{"compound": "tetragonal Rh6CuNiAl4", "space_group": "No. 139", "system": "-2.25% biaxial strain in the (100) plane, other dimensions held", "method": "PET-OMat-S (machine-learned potential)", "E(ε) − E(0) [meV per atom]": 20.82, "mean biaxial stress (tension positive) [GPa]": -11.83}
{"compound": "trigonal Hf3S2Se2Te2", "space_group": "No. 156", "system": "-2.25% biaxial strain in the (0001) plane", "method": "TM", "average DOS within approximately ±0.2 eV of the Fermi level [states/eV per atom]": 0.237}